| formula | symmetry | system | method | remark | result |
|---|---|---|---|---|---|
| MgZnSe2 | P-4m2 | Gd on Zn's site, an ordered alloy, with the pure elements as reservoirs | HSE06 | the guest's 4f shell is frozen; not checked against measurements | formation energy with the Fermi level at midgap -1.93 eV; most stable charge state with the Fermi level at midgap 1 e; ΔEf(q = +1) with the Fermi energy at the VBM -3.40 eV |
| In-Ga-O in the amorphous phase (In:Ga at. ratio 1:2) | - | O atom (bonded to 1 In and 2 Ga; 3.40 Å from the defect) at an O vacancy with one H 3.6 Å away (charge -1; as H on metal; the missing O was bonded to 1 In and 2 Ga; the metals nearest to the vacant site are In at 1.5 Å, Ga at 1.7 Å, In at 2.5 Å, Ga at 3.0 Å and Ga at 3.3 Å) | r2SCAN | not checked against measurements; a learned potential made the glass; metals trap two of the electrons, and in HSE06 such forms are almost never as stable as charge +1; without the cell's charged background, about 0.2 eV higher per unit of positive charge; with the core hole its sign may differ | initial-state O 1s core-level binding energy shift relative to the O average in the defect-free film 0.20 eV; O 1s binding energy shift without final-state effects, relative to the same atom in the absence of the defect -0.38 eV |
| hydroxylated (101) face of α-cristobalite SiO2 with 4.9 OH nm⁻² present as single silanols | - | band of the rock of CH3 bonded to Si (2 modes per cell) at the reacting site after the step O-H* + SiMe2(NMe2)2 → O-SiMe(NMe2)2* + CH4, 1.6 nm² supercell | PBEsol | not checked against measurements; the product may have lower forms; rough, from few k-points | IIR per cell (in-plane, x + y) 190 km/mol |
| amorphous InGaZnO_x (In/Ga/Zn molar ratio 2/3/1) | - | In atom (bonded to 6 O at 2.12 to 2.36 Å), no defects, quench #3 | r2SCAN | such values missed their lab check, which had only other elements; a learned potential made the glass | C_Q(¹¹⁵In) 224 MHz; quadrupolar asymmetry parameter ηQ 0.24 |
| H interstitial in amorphous In-W-O (In:W = 14:1) | - | model 6 (156 atoms/cell), Fermi level at EC, reservoir ½H2 | DD-PBE0 | a learned potential made the glass; not checked against measurements | ΔEf of the most stable configuration among the sites, q = +1 -1.30 eV; formation energy E_f at the most favorable site for charge -1, with the -1 state restricted to the hydride 0.67 eV; ΔEf of OH adjacent to two trapped electrons at its lowest-energy site (q = -1) 0.16 eV |
| the reaction Ru(CH2CHCH2)2(cod)* → Ru(CH2CHCH2)(CH2CHCH)(cod)* + H* on Ru(0001) precovered with 7.5 CO per nm² | - | 1.59 nm² cell, cod: 1,5-cyclooctadiene | RPBE//rev-vdW-DF2 | the clean surface's value is doubtful | ΔEa,app (covered − clean), with gas-phase reference states 1.72 eV |
| oxygen vacancy near the a-HfO2/a-Al2O3 interface | - | 0.1 Å deep in the a-Al2O3 layer measured from interface 1, bonded to 1 Al and 2 Hf | HISS | one site in one model; a metastable level in HSE06; a nearby site is lower; a lower state of another sort isn't counted; the same calculation in HSE06 missed its lab check | +1/0 trap level above the valence band edge of amorphous HfO2 4.62 eV |
| wurtzite GaN | - | N_i-Ge_Ga pair, charge +1, C1 but nearly Cs symmetry, local vibrational mode: the highest of 4, mainly a stretch of N-N | RPBE at r2SCAN's lattice | - | ν_harm 1268 cm^-1 |
| an adlayer of ZrCp on Al-terminated D023-ZrAl3(110) | - | 2.45 nm² cell | RPBE//rev-vdW-DF2 | not checked against measurements; at best metastable in rev-vdW-DF2; a forced packing, past saturation | E_form per adsorbate (mean, 4.5 nm⁻², reference states Zr(s), CH4(g), H2(g)) 5.91 eV |
| 4H-SiC | P63mc | O on C's site next to Sc on Si's site, 4H polytype, charge -1, Cs symmetry | PBEsol at r2SCAN's lattice | - | average distance between the defect O atom and 2 neighboring Si atoms 1.689 Å |
| otherwise H-terminated Si(110) | - | band of the bend of SiH bonded to three Si (2 modes per cell) beside the reacting site before the step SnH4(g) → SnH3* + H* (at two bonded surface atoms (bare Si and bare Si)), 1.3 nm² supercell | PBEsol | not checked against measurements | IR band intensity per simulation cell (electric field along the surface normal) 0.8 km/mol |
| an O vacancy with 2 N in place of 2 O beside it near the interface of amorphous HfO2 on amorphous SiO2 | - | 1.2 Å into the amorphous HfO2 from interface 1 | HSE06 | one site in one model; involves a charge at which two N have bonded as N2 or its anion; the defect moves or rebonds away from this site; this method missed its lab check | isotropic N-14 hyperfine coupling constant of the atom with the largest spin density, charge state +5 13.1 MHz |
| unsupported (0001) nanosheet of 7 cation layers taken from the wurtzite polymorph of GaN (P6_3mc) | - | 2×2 supercell, 3 × (OH⁻ on the +P face, H⁺ on the −P face), 1 Al_Ga per 35 Å² cell in the middle layers | PBEsol on r2SCAN+rVV10 geometries | not checked against measurements | solution energy (taking up wurtzite AlN and giving off wurtzite GaN) 0.039 eV per Al |
| baddeleyite-type HfO2 | - | point defect Rh_Hf, q = +2, S = 3/2, approximately C1 symmetry | r2SCAN on HSE06 geometries | a lower, rearranged state exists | spin population summed over all Hf atoms -0.03 electrons; spin population summed over all O atoms 1.92 electrons; spin population summed over all Rh atoms 1.11 electrons |
| VC | Fm-3m | migration of the boron interstitial | RPBE on rescaled r2SCAN geometries | not checked against measurements; run without spin, though r2SCAN would give the crystal moments | Em (3D diffusion, without ZPE) 2.19 eV; Em for 3D diffusion (incl. r2SCAN ZPE) 2.19 eV |
| aqueous HF2⁻ cleavage of the Si-Sb bond of the Si(OH)3-SbH2 cluster, a model of antimony-doped silicon | - | 1 M etchant, 3 more waters treated explicitly, associative channel | ωB97M-V/SMD//B3LYP-D4 | this method missed its lab check | gas-phase electronic component of the free-energy barrier at 25 °C -111.2 kJ mol⁻¹; continuum solvation component of the Gibbs free energy barrier at 25 °C 90.3 kJ mol⁻¹; ΔZPVE term in ΔG‡ (25 °C) 15.6 kJ mol⁻¹; ΔH‡_thermal (25 °C, excl. ZPE) -3.2 kJ mol⁻¹; ΔG‡ − ΔH‡ at 25 °C (entropic term, −TΔS‡) 61.7 kJ mol⁻¹ |
| amorphous In-Zn oxide (In:Zn = 5:1) | - | In atom (bonded to 5 O; 3.96 Å from the defect) at an O vacancy (charge 0; the missing O was bonded to 3 In; nearest metals In at 1.7 Å, In at 1.8 Å, In at 2.1 Å, In at 3.5 Å and In at 3.8 Å) | r2SCAN | not checked against measurements; a learned potential made the glass; it may ionize in a larger cell; with the core hole its sign may differ | initial-state In 1s core-level binding energy shift relative to the In average in the defect-free film 0.07 eV; In 1s binding energy shift without final-state effects, relative to the same atom in the absence of the defect 0.00 eV |
| first transition state in the aqueous cleavage of the Si-As bond of SiH2(OH)-AsH2 (a cluster model of arsenic-doped silicon) by F⁻ with NH4⁺ | - | 3 further explicit waters, etchant at 1 mol/L, its parts already together, associative path; at this point: Si-F forms | ωB97M-V/SMD//B3LYP-D4 | - | Si–As(leaving group) Wiberg bond index 0.93; intrinsic atomic orbital partial charge on the central silicon atom 0.99 e; leaving As atom charge (IAO) -0.13 e; WBI(Si–F, forming) 0.20 |
| clean Ge(001)-(2×1) | - | reaction SiH2Cl2(g) → SiHCl2* + H* (dissociative adsorption; SiHCl2 goes to the B atom and H to the Ge atom) at the two atoms of one dimer (bare Ge and bare B), surface cell area 2.56 nm² | rev-vdW-DF2//r2SCAN+rVV10 | not checked against measurements | reaction energy relative to the separated reactants, product at the best site found -1.81 eV |
| clean monoclinic WO3(001) surface | - | etch step ClF3(g) → ClF (on 1 O) + 2 F (each on 1 W) (ClF3 breaking its Cl-F bond), surface unit cell of 1.08 nm² | RPBE//r2SCAN+rVV10 | not checked against measurements; the saddle covers only part of the step; the saddle may be that of another motion | barrier height measured from the adsorbed state 0.94 eV; energy of the transition state relative to the isolated reactants 0.96 eV; Ea,rev 1.08 eV |
| MgO | Fm-3m | B on Mg's site, net spin 0 μB at charge +1 and 1 μB at charge 0 | r2SCAN + one-dimensional multiphonon theory with HSE06 coupling | from an extrapolated curve; near or past the s-wave limit, so it only shows fast capture; such values missed their lab check badly, and real capture can be far faster | direct multiphonon electron capture cross-section at 300 K, charge state +1 1.2e-13 cm² |
| SiCl2SiCl3(ads) → SiCl3(ads) + SiCl2(ads) on NiSi(010) (Ni–Si termination, axis order b < a < c) | - | - | RPBE//rev-vdW-DF2 | not checked against measurements | reaction energy E_rxn, non-interacting separate adsorbates -1.04 eV |
| MgZn7Se8 | F-43m | point defect Li_i, ordered alloy, elemental reference states for all atomic chemical potentials | HSE06 | a lower state may be missing; not checked against measurements | formation energy with the Fermi level at midgap -1.14 eV; most stable charge state with the Fermi level at midgap 1 e; ΔEf(q = +1) with the Fermi energy at the VBM -2.39 eV |
| undercoordinated Si atom with three O neighbours near the interface in model 3 of SiO2 on Si(001) | - | 3.6 Å into the amorphous SiO2 from interface 2, total charge 0, reaction: Si• + H2S → Si-SH + H | r2SCAN | one path at one site in one model; not checked against measurements | IS energy referenced to the separated reactants, neutral dangling bond and gas-phase H2S -0.14 eV; ETS relative to neutral DB + H2S(g) 0.00 eV; EFS relative to neutral DB + H2S(g) -0.07 eV |
| amorphous InGaZnO_x (In/Ga/Zn molar ratio 1/3/6) | - | O atom (bonded to 1 In and 2 Zn; to 1 In and 3 Zn without the defect; 3.42 Å from the defect) at an O vacancy with one H 2.4 Å away (charge -1; as H on metal; the missing O was bonded to 2 In, 1 Ga and 1 Zn; the metals nearest to the vacant site are In at 1.7 Å, Ga at 1.9 Å, Zn at 2.3 Å, In at 2.6 Å and Zn at 3.4 Å) | r2SCAN | not checked against measurements; a learned potential made the glass; it may ionize in a larger cell; metals trap two of the electrons, and in HSE06 such forms are almost never as stable as charge +1; without the cell's charged background, about 0.2 eV higher per unit of positive charge; with the core hole its sign may differ | initial-state O 1s core-level binding energy shift relative to the O average in the defect-free film -1.12 eV; O 1s binding energy shift without final-state effects, relative to the same atom in the absence of the defect -0.74 eV |
| bare tetragonal SrTiO3(001), TiO2-ended | - | ordered monolayer of the amine C6H7N (R-NH2 → RNH2*, R = phenyl), molecular coverage 2.2 nm⁻², 2 per periodic cell | rev-vdW-DF2 | this kind of calculation missed its lab check | monolayer thickness d between the uppermost atoms of the uncoated substrate and of the molecules, neglecting H 3.8 Å |
| zinc blende GaAs | F-43m | point defect Rh_Ga, total magnetization (μB): 0 for q = +2, 1 for q = +1 | r2SCAN | one charge would lose its carrier to a band; such barriers missed their lab check, and real ones can be far lower | non-radiative electron-capture barrier by Marcus theory, starting from charge state +2 1.65 eV; classical barrier for hole capture at charge state +1 (configuration-coordinate diagram) 0.07 eV; Marcus-theory energy barrier to hole capture, initial charge +1 0.07 eV |
| a bilayer of PtSSe (Se-Pt-S from the bottom) on PtSe2 in AbC CbA stacking | - | sites lettered from the bottom, anions in capitals, strained to a common lattice | rev-vdW-DF2 | not checked against measurements | change in electrostatic potential from the bottom vacuum to the top vacuum -703.1 mV |
| [Fe(C6H4O2)(OH)(H2O)2]⁻ in aqueous solution | - | trigonal bipyramidal, quintet, ligand bound by 2 phenolic O; ligand, in any protonation state: catecholate | ωB97M-V/SMD//B3LYP-D4 with 12 explicit outer waters | - | total IAO charge of the explicit outer hydration shell -0.34 e |
| monoclinic Ga2O3 | - | Zn_Ga-F_O pair, charge +1, spin 1/2, on the Ga site with 4 O at a mean 1.84 Å and the O site with 3 Ga at a mean 1.91 Å, about C1 symmetry, nucleus: F with 1 Zn at 2.02 Å and 2 Ga at 2.07 to 2.10 Å, part of the defect, 3.1 Å from the atom with the most spin | r2SCAN on HSE06 geometries | in a test radical the isotropic part was over 25% off the all-electron value | ¹⁹F isotropic hyperfine interaction A_iso -5.38 MHz; anisotropic ¹⁹F hyperfine constant b (A∥ = a + 2b) 3.06 MHz |
| perovskite SrZrO3 supercell of 8 formula units with 1 Zr replaced by Y and 1 H added interstitially | - | most stable of the configurations tested, unstressed, P1 space group | PBEsol | not checked against measurements | softest optical mode frequency at Γ (41 atoms per cell, LO-TO splitting not included) 62 cm^-1; highest Γ-point optical phonon frequency (41-atom cell, without LO-TO splitting) 2714 cm^-1 |
| bare Ge(100) in the p(2×2) buckled-dimer reconstruction | - | F atom (bonded to C; F-C 1.34 Å; one of 2 alike) of intact adsorbed hexafluorobutadiene, adsorbed at a surface density of 0.78 × 10¹⁴ per cm² | HSE06 ΔSCF on r2SCAN+rVV10 geometries | not checked against measurements | gas-phase-referenced F 1s CLS (C4F6, F bonded to C, F–C 1.35 Å) -1.82 eV |